Si(111) terminated with 2/3 H and 1/3 I under −3% strain by PBEsol (remark: counted from the hydrogen-terminated face) → Δ(surface stress) 0.0972 N/m